First-principles data

vacancy-compensated Mn-doped Pca2₁ HfO$_2$, Mn on 9.38% of cation sites and vacancies on 4.69% of O sites, zero pressure, one Hf$_{29}$Mn$_3$O$_{61}$ SQS by HSE06 hybrid DFT (remark: not checked against measurements; the polar phase is strongly distorted) -> calculated VBM–CBM gap (counting any defect levels) 4.0 eV
amorphous phase of Al$_2$SiO$_5$, reaction Si-O + HF → Si-F + H-O of one molecule with one Si-O bond, single site picked for low TS energy, d(Si–O) = 1.58 Å, attacked Si coordination 4 O, leaving O coordination 1 Si + 1 Al, ∠Si–O–Al = 142° by r2SCAN on r2SCAN+rVV10 geometries (remark: the same calculation in r2SCAN+rVV10 missed its lab check on reaction energies; a learned potential made the glass; other bonds change too; the search is unsure in glasses with a metal; the attacked bond doesn't fully break) -> overall reaction energy from the free gas molecule and guest-free glass to the product (negative if downhill) -0.36 eV
amorphous SiO2 with 4.1 OH per nm², reaction MoF6 → MoF5* + F* at a full inhibitor layer of butylphosphonic acid (bound by BuPO3H2 + OH* → PC4H10O3* + H2O; 3.4 per nm²), 1.45 nm² cell, gas at 10 Pa by transition-state theory on optB88-vdW//r2SCAN+rVV10 (remark: not checked against measurements; an unconfirmed saddle; one patch of a glass that a learned potential made; the product can fall back, so it assumes a further step that takes 1 s; the slab has a lower form; with estimated vibrations) -> log10(r$_{net}$ / s⁻¹) per site at 250 °C, competing reactions neglected -15.5, log10(r$_{net}$ / s⁻¹) per site at 400 °C, competing reactions neglected -14.8, log10(r$_{net}$ / s⁻¹) per site at 550 °C, competing reactions neglected -14.3
bare Cu(111), reaction HfCp(NMe2)3 → Hf(C5H5)(NMe2)2* + NMe2* (HfCp(NMe2)3 = (cyclopentadienyl)tris(dimethylamido)hafnium) at a full inhibitor layer of 3-hexyne (bound by hexyne → C6H9* + ½ H2; 2.7 per nm²), less one molecule per cell,, 1.48 nm² cell by r2SCAN+rVV10 (remark: an unconfirmed saddle; the inhibitors move aside, over an unknown barrier) -> net Bader charge of the reacting Hf atom at the TS 2.23 e, net Bader charge of the reacting N atom at the TS -1.12 e
the reaction 1/2 IrAl(s) + Al(CH3CH(CH2)CH3)3(g) → 1/2 IrAl3(s) + 21/4 C(s) + 27/4 CH4(g) by RPBE//rev-vdW-DF2 (remark: this method missed its lab check, putting depositions too far uphill) -> electronic reaction energy ΔE$_r$ -3.31 eV, Δ$_r$G at 200 °C, p$_i$ = 1 bar for every gas -7.19 eV, Δ$_r$G at 300 °C, p$_i$ = 1 bar for every gas -7.91 eV, Δ$_r$G at 400 °C, p$_i$ = 1 bar for every gas -8.60 eV
monoclinic ordered Hf$_{0.5}$Zr$_{0.5}$O$_2$ (space group #7), complex of a W atom occupying a Hf lattice site and an interstitial H atom (W$_{\mathrm{Hf}}$–H$_{\mathrm{i}}$), ordered alloy, lowest-energy configuration for each charge state by r2SCAN meta-GGA (remark: not checked against measurements) -> relaxation volume ΔV$_{rel}$ of the -1 charge state, Fermi energy at the valence band edge 3.3 Å^3, relaxation volume for q = -1, E$_F$ at the CBM 1.2 Å^3
4H-SiC (space group P63mc), N migration by the vacancy mechanism, path: the lowest for long-range travel within one plane, on C's site, paired with a vacancy of C, charge +2 by HSE06 hybrid DFT (remark: a rival form or path lies close; the pair may not be bound; the supercell may bias an open shell's anisotropy; not checked against measurements) -> ∂E$_m$/∂ε$_{biax}$ in the (001) plane, tensile strain positive -62 meV/%, lower limit over orientations of the slope of hopping barrier versus tensile strain, uniaxial loading along [100] -45 meV/%, max. dE_m/dε over orientations (uniaxial stress ∥ [100], tensile ε > 0) 4 meV/%
the gas-phase reaction CH3C(O)OH + cyclo[OSiH2OSiH2OSiH2] → CH3C(O)OSiH2OSiH2OSiH2OH, second reactant: a molecular model of a siloxane ring of three Si; surface modeled: silica by ωB97M-V//ωB97X-D3(BJ) (remark: not checked against measurements) -> 298 K reaction enthalpy -25.8 kJ mol⁻¹, Gibbs free energy change for the reaction at 100 °C and 1 bar 28.9 kJ mol⁻¹, Gibbs free energy change for the reaction at 200 °C and 1 bar 43.9 kJ mol⁻¹, Gibbs free energy change for the reaction at 300 °C and 1 bar 58.8 kJ mol⁻¹, Gibbs free energy change for the reaction at 400 °C and 1 bar 73.4 kJ mol⁻¹
cubic BaPt$_2$ (space group #227), geometry optimized at the r²SCAN level by DFT (PBEsol) -> ρ₀λ product (constant mean free path approximation) 17.6 ×10⁻¹⁶ Ω m²
amorphous 1:1:4 indium-gallium-zinc oxide, O atom (bonded to 1 Ga and 3 Zn; 3.02 Å from the defect) at an O vacancy (charge +2; the missing O was bonded to 1 In, 1 Ga and 1 Zn; nearest metals Ga at 1.9 Å, In at 2.1 Å, Zn at 2.3 Å, Zn at 3.2 Å and Zn at 3.3 Å) by LAK on r2SCAN geometries (remark: such values missed their lab check; a learned potential made the glass; includes a lasting rearrangement of the glass) -> C_Q(¹⁷O) 1.96 MHz
amorphous InGaZnO$_4$ bearing 6.9 OH groups per square nanometer, O atom (in C3H8AlO2; bonded to C and Al, and to Ga of the surface) of the adsorbed product of the step O-AlMe(OiPr)* + H2O → O-Al(OH)(OiPr)* + CH4 (earlier: AlMe2(OiPr) monomer binds at O-H and loses Me as CH4), surface concentration Γ = 0.86 nm⁻² by r2SCAN ΔSCF on r2SCAN+rVV10 geometries (remark: not checked against measurements; one small patch, and a learned potential made the glass; the surface is metastable, as it has a lower form; the product may have lower forms) -> O 1s core-electron binding energy shift (ΔCEBE) from O bonded to both C and Al in an isolated (CH3)2AlOCH(CH3)2 molecule 0.30 eV, initial-state part of the O 1s shift (relative to O bonded to C and Al in gaseous AlMe2(OiPr)) 1.47 eV, final-state (screening) part of the O 1s shift (relative to O bonded to C and Al in gaseous AlMe2(OiPr)) -1.17 eV
zinc-blende GaP, native Ga interstitial (Ga$_{\mathrm{i}}$), most favourable atomic arrangement for each defect charge by HSE06 hybrid DFT (remark: not checked against measurements) -> hydrostatic strain-induced shift in formation energy for charge state q = +3 at ΔV/V = -1.5%, with E$_F$ at the valence band maximum 204 meV, hydrostatic strain-induced shift in formation energy for charge state q = +3 at ΔV/V = +1.5%, with E$_F$ at the valence band maximum -199 meV, strain-induced shift in formation energy under -2% in-plane biaxial strain on (001), q = +3, E$_F$ = E$_{VBM}$ 548 meV, strain-induced shift in formation energy under +2% in-plane biaxial strain on (001), q = +3, E$_F$ = E$_{VBM}$ 101 meV, strain-induced shift in formation energy for charge state q = +3 with E$_F$ at the valence band maximum, uniaxial stress along [110], ε = -1% 255 meV, strain-induced shift in formation energy for charge state q = +3 with E$_F$ at the valence band maximum, uniaxial stress along [110], ε = +1% 26 meV